When 211 MAX phase vanadium aluminum carbide (at 3 GPa) is calculated with DFT (LDA), the mean atomic volume is 11.3 Å3/atom. Experimentally, unstrained BeO (P63mc) has a band gap of 10.6 eV. When wurtzite BeO in P63mc (-1.5% biaxial strain in the (0001) plane, other dimensions held) is calculated with HSE06@PBE, the computed E_g^dir is 9.848 eV. When TiAgCuAl in P4mm is calculated with DFT (PBEsol), the E_f is -0.17 eV/atom. When Mg₂FeBr₆ in Fm-3m is calculated with WC, the near-Fermi-level density of states (DOS, window half-width ≈ 0.2 eV) is 0.698 states/eV per atom, the degree of spin polarisation around E_F is -33.78 % and the highest spin magnetic moment among all atomic sites is 3.386 μB. When AlC₂ in P6/mmm (on the lattice of AlB2) is calculated with AM05, the near-Fermi-level density of states (DOS, window half-width ≈ 0.2 eV) is 0.424 states/eV per atom, the mean carrier speed at the Fermi energy is 8.613 10⁵ m/s, the direction-averaged Drude plasma frequency is 11.92 eV, the ħω_p,ab is 13.24 eV, the c-axis Drude plasma frequency is 8.715 eV and the orientation-averaged ρλ product is 3.818 10⁻¹⁶ Ω m². When antifluorite lithium oxide (at 10 GPa) is calculated with GLLB-SC, the m_e* is 0.56 m_0. We ran DFT (PBEsol) on beryllium tungstate in F-43m and found that its computed E_g^dir is 4.945 eV. Experimentally, unstrained ScB2 (AlB2 type, P6/mmm) has a Debye temperature of 790 K (calorimetric, corrected value from low-temperature heat capacity). We ran DFT (PBEsol) on scandium diboride in P6/mmm (on the lattice of YB2) and found that its Debye temperature from elastic constants is 904.4 K.